Computed values

The etch step (*N)3SiF + FNO(g) → (*N)2SiF2 + *N(NO) (FNO breaking the Si-N back bond) on amorphous Si3N4 with 4.3 F and 4.3 NH per nm² (at the Si that starts bonded to F at 1.58, N at 1.73, N at 1.77 and N at 1.80 Å, whose 1.77 Å bond breaks, 1.16 nm² cell) was studied in r2SCAN+rVV10 (remark: its edge-sharing tetrahedra may be unusually reactive; one patch of a glass that a learned potential made; one site of one small amorphous model; the surface is metastable, as it has a lower form), where its change in outward dipole moment per cell from the initial surface to the adsorbed products equals -0.38 e Å.